Calculated properties

NaLiNb2O6 (space group No. 146) was studied in r²SCAN+rVV10 (remark: doubtful: it includes the strain energy of another functional's geometry), where its formation energy equals -2.68 eV per atom.

Within LDA, a 2D sheet of HfSnS2Se2 (space group No. 6) (1-layer slab) (remark: doubtful: it includes the strain energy of another functional's geometry) is found to have a formation energy of -0.90 eV per atom.

Within PBE+D3(BJ), BiTaSe4 (space group Cm) is found to have a formation energy of -0.41 eV per atom.

CdBi2O6 (space group No. 31) was studied in r2SCAN, where its formation energy equals -0.89 eV per atom.